Calculated properties

With RPBE, we obtain for a single Mn adatom at a close-packed step on vicinal Cu(100) (remark: the same calculation in r2SCAN+rVV10 missed its lab check on barriers) a terrace hopping barrier, upper terrace of 0.423 eV, a migration barrier along the step bottom, by hopping of 0.277 eV, an energy barrier for an adatom at the upper step edge to hop down to the lower terrace of 0.660 eV, an excess energy of the hop-down transition state over the terrace-hop transition state of 0.326 eV, an Eex for descent of the step (from the upper edge) of 0.440 eV and a Schwoebel barrier for exchange at the step edge (descent saddle less terrace saddle) of 0.105 eV.
Calculations on a single Cu adatom at an A step (with a square microfacet) of Rh(111) with DFT (PBEsol) (remark: the same calculation in r2SCAN+rVV10 missed its lab check on barriers) yield a terrace hopping barrier, upper terrace of 0.118 eV, a migration barrier along the step bottom, by hopping of 0.523 eV, an energy barrier for an adatom at the upper step edge to hop down to the lower terrace of 0.440 eV, an excess energy of the hop-down transition state over the terrace-hop transition state of 0.342 eV, an Eex for descent of the step (from the upper edge) of 0.872 eV and a Schwoebel barrier for exchange at the step edge (descent saddle less terrace saddle) of 0.774 eV.
Calculations on a single Ru adatom at an A step (with a square microfacet), with Ag in every third site of its edge, of Ru(0001) with RPBE (remark: the same calculation in r2SCAN+rVV10 missed its lab check on barriers; the adatom is metastable, as it's lower once it enters or rearranges the surface; the added element's arrangement is assumed) yield a terrace hopping barrier, upper terrace of 0.923 eV, a migration barrier along the step bottom, by hopping of 1.488 eV, an energy barrier for an adatom at the upper step edge to hop down to the lower terrace of 0.816 eV, an excess energy of the hop-down transition state over the terrace-hop transition state of 0.330 eV, an Eex for descent of the step (from the upper edge) of 0.490 eV and a Schwoebel barrier for exchange at the step edge (descent saddle less terrace saddle) of 0.004 eV.